First-principles data

We ran r²SCAN on Li3MoO4(OH) (P-1, No. 2) and found that its net magnetic moment is 0.00 μB per atom.
We ran r²SCAN on Hf2CdB3 (P-3m1, No. 164) and found that its volume is 12.8 Å³ per atom.
When LiFe3Mo2O8 (C2/m, No. 12) is calculated with r²SCAN+U, the net magnetic moment is 0.00 μB per atom.
When W3S7 (C2, No. 5) is calculated with r²SCAN+rVV10, the formation energy is -0.81 eV per atom.
When K42Ag10MnTe27 (C2) is calculated with r²SCAN, the formation energy is -0.97 eV per atom.
We ran r²SCAN on In2B3 (P-3m1, No. 164) and found that its density is 5.64 g/cm³, its cohesive energy is 4.60 eV/atom and its states at Fermi level is 0.20 per eV per atom.
We ran r²SCAN+U on BaCoO2 (P3121) and found that its calculated least direct gap is 1.91 eV.
When MnCoPt (P-3m1, No. 164) is calculated with r²SCAN, the net magnetic moment is 0.68 μB per atom.
When the (10-1) surface of MoMnC (P2/m) is calculated with r²SCAN, the work function is 3.97 eV.
We ran r²SCAN on the (011) facet of Cs2AuBi (P2_1/m, No. 11) and found that its surface energy is 0.20 J/m².
When Y4O5 (I2_12_12_1, No. 24) is calculated with r²SCAN+rVV10, the net magnetic moment is 0.00 μB per atom.
When RbPO3 (P1, No. 1) is calculated with r²SCAN, the net magnetic moment is 0.00 μB per atom.